| compound | symmetry | system | functional | remark | result |
|---|---|---|---|---|---|
| MoP | P-6m2 | B migration by the interstitial mechanism | r2SCAN | not checked against measurements | diffusion barrier along [001] without ZPE correction 0.82 eV; ZPE-corrected diffusion barrier along [001] 0.80 eV |
| Ti5Si3 | P63/mcm | H migration by the interstitial mechanism | RPBE on rescaled r2SCAN geometries | not checked against measurements | diffusion barrier along [001] without ZPE correction 0.30 eV; E$_m$ along [001] (incl. r2SCAN ZPE) 0.35 eV |
| hexagonal Si2 Ta1 | P6$_2$22, hexagonal | interstitial sulfur diffusion, at rest S takes a site of Si and pushes that atom out | r2SCAN+rVV10 on rescaled r2SCAN geometries | not checked against measurements; reaching this path from the most stable site may cost more | diffusion barrier along [001] without ZPE correction 0.74 eV; E$_m$ along [001] (incl. r2SCAN ZPE) 0.72 eV |
| tetragonal O2 Ru1 | P4$_2$/mnm, tetragonal | interstitial sulfur diffusion | PBEsol on rescaled r2SCAN geometries | not checked against measurements; run without spin, though r2SCAN would give the crystal moments; a lower path may have been missed | diffusion barrier along [001] without ZPE correction 1.09 eV; E$_m$ along [001] (incl. r2SCAN ZPE) 1.02 eV |
| orthorhombic Si2 Ti1 | Cmcm, orthorhombic | interstitial phosphorus diffusion, at rest P takes a site of Si and pushes that atom out | r2SCAN+rVV10 on rescaled r2SCAN geometries | not checked against measurements; the lowest interstitial has a host atom off its site, which may take a high barrier to reach; in the undisturbed crystal it would dissolve less, bind to vacancies more strongly and perhaps move faster; a lower path may have been missed; reaching this path from the most stable site may cost more | diffusion barrier along [001] without ZPE correction 0.87 eV; E$_m$ along [001] (incl. r2SCAN ZPE) 0.86 eV |
| hexagonal N6 Ta5 | P6$_3$/mcm, hexagonal | interstitial hydrogen diffusion | r2SCAN+rVV10 on rescaled r2SCAN geometries | not checked against measurements; the real crystal is probably full of vacancies, unlike this ideal one | diffusion barrier along [001] without ZPE correction 1.81 eV; E$_m$ along [001] (incl. r2SCAN ZPE) 1.63 eV |